{"formula": "monoclinic hafnium oxide", "sg": "#14", "case": "silicon–titanium complex (Si_Hf–Ti_Hf), charge +1, spin 1/2, about C1 symmetry, nucleus: Hf with 7 O at 2.01 to 2.35 Å, 2.35 Å from the atom with the most spin", "xc": "DFT-HSE06", "remark": "a lower, rearranged state exists; the isotropic part lacks core polarization", "¹⁷⁷Hf HFC principal value A_ii (lowest in magnitude) [MHz]": -20.9, "hafnium-177 hyperfine interaction tensor eigenvalue with the middle absolute value [MHz]": -21.5, "¹⁷⁷Hf A-tensor eigenvalue of largest magnitude [MHz]": -24.2}